According to vdW-DF2, AgCuGeTe4Zn in No. 82 has a density of states within about 0.4 eV of the Fermi level of 0.213 states/eV per atom. At the DFT (PBEsol) level, the (010) surface of Sr2Ir2CuSi3 in Amm2 (4.2 Å film) shows a work function of 3.18 eV. According to HISS, a slab cut parallel to the (10-10) plane of Hf6CuTe2 (hafnium copper telluride) (~13 Å thick, indexed on the ordered crystal's axes, outermost Hf replaced by Zr) (remark: doubtful: this k-mesh is coarse for a metal) has a work function of 3.38 eV. At the DFT (PBEsol) level, an Al_Pt center (site 2 of 2) in Fe-Pt compound FePt3 in No. 123 (1/24 substitution) shows a substitution energy of -1.77 eV.